When trigonal IrNi3Cu2Al4 (space group P3m1, trigonal) is calculated with PET-OMat-S (machine-learned potential), the formation energy is -0.4 eV per atom.
We ran PBEsol on orthorhombic CaZrGa2Pb2 (space group Amm2, orthorhombic) (remark: doubtful: it includes the strain energy of another functional's geometry) and found that its formation energy is -0.3 eV per atom.
When Co3Fe (space group P-6m2) is calculated with r2SCAN (remark: doubtful: it includes the strain energy of another functional's geometry), the formation energy is 0.1 eV per atom.
We ran PBE on trigonal RuNi (space group P3m1, trigonal) (remark: doubtful: it includes the strain energy of another functional's geometry) and found that its formation energy is 0.1 eV per atom.
We ran LDA on trigonal CdGe2HfO5 (space group P3m1, trigonal) (remark: doubtful: it includes the strain energy of another functional's geometry) and found that its formation energy is -1.7 eV per atom.
When monoclinic HfZr2NbO8 (space group P2/m, monoclinic) is calculated with RPBE (remark: doubtful: it includes the strain energy of another functional's geometry), the formation energy is -3.0 eV per atom.
When Si5GeN8 (space group Pm) is calculated with r2SCAN (remark: doubtful: it includes the strain energy of another functional's geometry), the formation energy is -1.1 eV per atom.
When hexagonal CdSiN2 (space group P-6m2, hexagonal) is calculated with PBE+D3(BJ), the formation energy is 1.0 eV per atom.
When trigonal SnSiAs2 (space group P3m1, trigonal) is calculated with LDA, the formation energy is 0.2 eV per atom.
When tetragonal ZrS2 (space group I41/amd, tetragonal) is calculated with PBE+D3(BJ), the formation energy is -1.6 eV per atom. In experiments on ZrS2 (P-3m1), the formation enthalpy is -135.3 kcal/mol (298 K).
When rhombohedral ScTiH4 (space group R-3m, rhombohedral) is calculated with PET-MAD-S 1.6 (machine-learned potential), the formation energy is -0.6 eV per atom.
When W2MoO6 (space group P3m1) is calculated with LDA (remark: doubtful: it includes the strain energy of another functional's geometry), the formation energy is -2.3 eV per atom.